| crystal | symmetry | method | result |
|---|---|---|---|
| Ga3WN5 | P2_1, no. 4 | r2SCAN meta-GGA | calculated density 6.59 g/cm3; energy above the convex hull of competing phases 106 meV/atom; crystal binding energy relative to isolated atoms 4.98 eV/atom |
| Ca4O3 | P-3m1, no. 164 | r2SCAN meta-GGA | calculated density 2.92 g/cm3; energy above the convex hull of competing phases 45 meV/atom; crystal binding energy relative to isolated atoms 5.12 eV/atom; density of states at the Fermi level 0.11 per eV per atom |
| MnPdSi | Pnma, no. 62 | r2SCAN meta-GGA | calculated density 7.42 g/cm3; energy above the convex hull of competing phases 10 meV/atom; crystal binding energy relative to isolated atoms 4.52 eV/atom; density of states at the Fermi level 0.32 per eV per atom |
| MnGaSi | Cmmm, no. 65 | r2SCAN meta-GGA | calculated density 5.93 g/cm3; energy above the convex hull of competing phases 93 meV/atom; crystal binding energy relative to isolated atoms 3.71 eV/atom; density of states at the Fermi level 0.19 per eV per atom |